DFT results

At the Boltzmann equation in r2SCAN level, wurtzite BeTe (P6₃mc) (temperature: 300) shows a mean lattice thermal conductivity in r2SCAN at 300 K of 60.2 W/(m K), a lattice thermal conductivity in its worst direction at 300 K by the Boltzmann equation in r2SCAN of 58.08 W/(m K), a ratio of the best direction's lattice thermal conductivity to the worst's at 300 K by the Boltzmann equation in r2SCAN of 1.05, a mean width of the phonons, as a share of their frequency, at 300 K by the Boltzmann equation in r2SCAN of 0.25 % and a share of the lattice thermal conductivity that is tunnelling between modes at 300 K by the Boltzmann equation in r2SCAN of 0.05 %. According to Boltzmann equation in r2SCAN, Cs₂Li₂SnO₄ (P1̄) (temperature: 300) has a mean lattice thermal conductivity in r2SCAN at 300 K of 0.86 W/(m K), a lattice thermal conductivity in its worst direction at 300 K by the Boltzmann equation in r2SCAN of 0.74 W/(m K), a ratio of the best direction's lattice thermal conductivity to the worst's at 300 K by the Boltzmann equation in r2SCAN of 1.32, a mean width of the phonons, as a share of their frequency, at 300 K by the Boltzmann equation in r2SCAN of 5.60 % and a share of the lattice thermal conductivity that is tunnelling between modes at 300 K by the Boltzmann equation in r2SCAN of 33.00 %. At the Boltzmann equation in r2SCAN level, LiVMo₂Se₆ (P6₃/mcm) (temperature: 300) shows a mean lattice thermal conductivity in r2SCAN at 300 K of 8.8 W/(m K), a lattice thermal conductivity in its worst direction at 300 K by the Boltzmann equation in r2SCAN of 0.65 W/(m K), a ratio of the best direction's lattice thermal conductivity to the worst's at 300 K by the Boltzmann equation in r2SCAN of 19.92, a mean width of the phonons, as a share of their frequency, at 300 K by the Boltzmann equation in r2SCAN of 1.90 % and a share of the lattice thermal conductivity that is tunnelling between modes at 300 K by the Boltzmann equation in r2SCAN of 2.85 %. At the Boltzmann equation in r2SCAN level, beta-B₂O₃ (temperature: 300) shows a mean lattice thermal conductivity in r2SCAN at 300 K of 109.8 W/(m K), a lattice thermal conductivity in its worst direction at 300 K by the Boltzmann equation in r2SCAN of 98.46 W/(m K), a ratio of the best direction's lattice thermal conductivity to the worst's at 300 K by the Boltzmann equation in r2SCAN of 1.19, a mean width of the phonons, as a share of their frequency, at 300 K by the Boltzmann equation in r2SCAN of 0.35 % and a share of the lattice thermal conductivity that is tunnelling between modes at 300 K by the Boltzmann equation in r2SCAN of 0.27 %. Experiment gives B2O3 (amorphous) a thermal conductivity of 0.58 W/(m K) (300 K). According to Boltzmann equation in r2SCAN, CaDyLuTa₂WN₆ (C222₁) (temperature: 300) has a mean lattice thermal conductivity in r2SCAN at 300 K of 25.8 W/(m K), a lattice thermal conductivity in its worst direction at 300 K by the Boltzmann equation in r2SCAN of 20.92 W/(m K), a ratio of the best direction's lattice thermal conductivity to the worst's at 300 K by the Boltzmann equation in r2SCAN of 1.37, a mean width of the phonons, as a share of their frequency, at 300 K by the Boltzmann equation in r2SCAN of 0.38 % and a share of the lattice thermal conductivity that is tunnelling between modes at 300 K by the Boltzmann equation in r2SCAN of 0.74 %. According to Boltzmann equation in r2SCAN, PtSe₂ (Fd3̄m) (temperature: 300) has a mean lattice thermal conductivity in r2SCAN at 300 K of 24.5 W/(m K), a lattice thermal conductivity in its worst direction at 300 K by the Boltzmann equation in r2SCAN of 24.51 W/(m K), a ratio of the best direction's lattice thermal conductivity to the worst's at 300 K by the Boltzmann equation in r2SCAN of 1.00, a mean width of the phonons, as a share of their frequency, at 300 K by the Boltzmann equation in r2SCAN of 0.25 % and a share of the lattice thermal conductivity that is tunnelling between modes at 300 K by the Boltzmann equation in r2SCAN of 0.81 %. Experimentally, PtSe2 (P-3m1) has a thermal conductivity of 39.3 W/(m K) (in the basal plane, 119 nm thick flake, from Eg mode, optothermal Raman). At the Boltzmann equation in r2SCAN level, Al2O3 (R-3) (temperature: 300) shows a mean lattice thermal conductivity in r2SCAN at 300 K of 12.0 W/(m K), a lattice thermal conductivity in its worst direction at 300 K by the Boltzmann equation in r2SCAN of 11.55 W/(m K), a ratio of the best direction's lattice thermal conductivity to the worst's at 300 K by the Boltzmann equation in r2SCAN of 1.06, a mean width of the phonons, as a share of their frequency, at 300 K by the Boltzmann equation in r2SCAN of 1.83 % and a share of the lattice thermal conductivity that is tunnelling between modes at 300 K by the Boltzmann equation in r2SCAN of 11.37 %. Measurements on Al2O3 (phase not stated) find a thermal conductivity of 0.35 W/(cm K) (ceramic, 99.7 grade). At the Boltzmann equation in r2SCAN level, ZrWRe₂N₆ (C2) (temperature: 300) (remark: without scattering by electrons) shows a mean lattice thermal conductivity in r2SCAN at 300 K of 54.6 W/(m K), a lattice thermal conductivity in its worst direction at 300 K by the Boltzmann equation in r2SCAN of 24.73 W/(m K) and a ratio of the best direction's lattice thermal conductivity to the worst's at 300 K by the Boltzmann equation in r2SCAN of 2.94. According to Boltzmann equation in r2SCAN, Gd₂Sn₂O₇ (Fd3̄m) (temperature: 300) (remark: without scattering by spins) has a mean lattice thermal conductivity in r2SCAN at 300 K of 4.4 W/(m K), a lattice thermal conductivity in its worst direction at 300 K by the Boltzmann equation in r2SCAN of 4.44 W/(m K) and a ratio of the best direction's lattice thermal conductivity to the worst's at 300 K by the Boltzmann equation in r2SCAN of 1.00. At the Boltzmann equation in r2SCAN level, Cs₄PbGe₃ (P4̄3n) (temperature: 300) shows a mean lattice thermal conductivity in r2SCAN at 300 K of 0.21 W/(m K), a lattice thermal conductivity in its worst direction at 300 K by the Boltzmann equation in r2SCAN of 0.21 W/(m K), a ratio of the best direction's lattice thermal conductivity to the worst's at 300 K by the Boltzmann equation in r2SCAN of 1.00, a mean width of the phonons, as a share of their frequency, at 300 K by the Boltzmann equation in r2SCAN of 6.51 % and a share of the lattice thermal conductivity that is tunnelling between modes at 300 K by the Boltzmann equation in r2SCAN of 49.47 %. At the Boltzmann equation in r2SCAN level, rocksalt BaS (Fm3̄m) (temperature: 300) shows a mean lattice thermal conductivity in r2SCAN at 300 K of 7.6 W/(m K), a lattice thermal conductivity in its worst direction at 300 K by the Boltzmann equation in r2SCAN of 7.58 W/(m K), a ratio of the best direction's lattice thermal conductivity to the worst's at 300 K by the Boltzmann equation in r2SCAN of 1.00, a mean width of the phonons, as a share of their frequency, at 300 K by the Boltzmann equation in r2SCAN of 2.90 % and a share of the lattice thermal conductivity that is tunnelling between modes at 300 K by the Boltzmann equation in r2SCAN of 1.00 %. According to Boltzmann equation in r2SCAN, ZnBe₇O₈ (P3m1) (temperature: 300) has a mean lattice thermal conductivity in r2SCAN at 300 K of 45.0 W/(m K), a lattice thermal conductivity in its worst direction at 300 K by the Boltzmann equation in r2SCAN of 41.70 W/(m K), a ratio of the best direction's lattice thermal conductivity to the worst's at 300 K by the Boltzmann equation in r2SCAN of 1.24 and a mean width of the phonons, as a share of their frequency, at 300 K by the Boltzmann equation in r2SCAN of 0.41 %.